Calculated properties

According to HSE06 on r²SCAN geometries, an O atom (bonded to 2 Ga and 1 Zn at 1.81 to 2.02 Å) in low-density a-InGaZnO4 (ρ = 5.53 g/cm³) (defect-free, melt-quenched sample 5) (remark: such values missed their lab check; a learned potential made the glass) has a ¹⁷O quadrupolar coupling constant C_Q of 4.64 MHz. At the scalar-relativistic PBE0 level, the isolated neutral As–Ru diatomic system (zero of energy at infinitely separated atoms, lowest electronic state obtained) (remark: not checked against measurements) shows an interatomic potential energy U(r) at r = 1.3 Å of 38.09 eV, an interatomic potential energy U(r) at r = 1.4 Å of 22.47 eV, an interatomic potential energy U(r) at r = 1.5 Å of 12.57 eV, an interatomic potential energy U(r) at r = 1.6 Å of 6.326 eV, an interatomic potential energy U(r) at r = 1.8 Å of 0.099 eV and an interatomic potential energy U(r) at r = 2 Å of -1.951 eV.